DFT results

intermetallic Ni2Cu3Ag3Al2 [Pm] / TM / DOS near EF (about ±0.2 eV) 0.534 states/eV per atom / spin polarization near the Fermi level -23.83 % / maximum site-projected spin moment 0.388 Bohr magnetons
HgSbTe2 [Amm2] / WC / DOS near EF (about ±0.2 eV) 0.436 states/eV per atom / average electron speed at the Fermi level 7.802 10⁵ m/s
Al / r²SCAN / DOS near EF (about ±0.2 eV) 0.351 states/eV per atom / average electron speed at the Fermi level 15.38 10⁵ m/s
intermetallic Li3Tl [Fm-3m] / TM / DOS near EF (about ±0.2 eV) 0.374 states/eV per atom / average electron speed at the Fermi level 8.819 10⁵ m/s
SbBSe [R-3m], +1.5% (0001) biaxial strain / DFT-LDA / DOS near EF (about ±0.2 eV) 0.143 states/eV per atom
AgCs2GeBr5Cl [I4mm], at the lattice parameters of Cs2AgPbBr5Cl / LAK / DOS near EF (about ±0.2 eV) 0.169 states/eV per atom
MoPt3Cu2 [P4/mmm] / GGA-PBEsol / DOS near EF (about ±0.2 eV) 0.592 states/eV per atom
hcp Mg [P63/mmc], +1% biaxial strain in the (0001) plane / TPSS (remark: doubtful) / DOS near EF (about ±0.2 eV) 0.382 states/eV per atom
vanadium gallium carbide V6Ga2C [I4/mmm] / r²SCAN (remark: doubtful: the cell's symmetry or starting geometry may have kept it from a lower structure) / DOS near EF (about ±0.2 eV) 0.793 states/eV per atom
sodium gold telluride NaAuTe2 [C2/m] / WC (remark: doubtful: it relaxed to a cell whose proportions differ from the given one's by over 8%) / DOS near EF (about ±0.2 eV) 0.228 states/eV per atom / average electron speed at the Fermi level 7.410 10⁵ m/s
yttrium germanide YGe2 [I41/amd], +1% (001) biaxial strain / HSE / DOS near EF (about ±0.2 eV) 0.281 states/eV per atom / strain-induced change in total energy 2.139 meV/atom / avg. in-plane stress (+ = tension) 1.647 GPa
rhodium cobalt silicide Rh4CoSi2 [R-3m] / AM05 / DOS near EF (about ±0.2 eV) 1.016 states/eV per atom / spin polarization near the Fermi level -53.07 % / maximum site-projected spin moment 1.727 Bohr magnetons
intermetallic Ti3Mo2Cu [P-3m1], at the lattice parameters of Ti3Ni2Cu / MVS / DOS near EF (about ±0.2 eV) 0.747 states/eV per atom
A15 V3Sb [Pm-3n] / DFT-LDA (remark: doubtful: the average over energy may be far from the value at the Fermi level itself, and can even change the other way) / DOS near EF (about ±0.2 eV) 0.661 states/eV per atom
manganese nitride Mn2N [P-31m] / r2SCAN+rVV10 / DOS near EF (about ±0.2 eV) 0.384 states/eV per atom / spin polarization near the Fermi level -6.14 % / maximum site-projected spin moment 2.499 Bohr magnetons [experiment: Mn2N (orthorhombic, Pbcn): ordered moment = 1.6 μB (for Mn, 120 K)]
cobalt silicide Co3Si [Fm-3m], at the lattice parameters of Ru3Si / PBEsol+SOC / DOS near EF (about ±0.2 eV) 1.354 states/eV per atom / maximum site-projected spin moment 1.759 Bohr magnetons / largest single-atom μ_orb (magnitude) 0.156 Bohr magnetons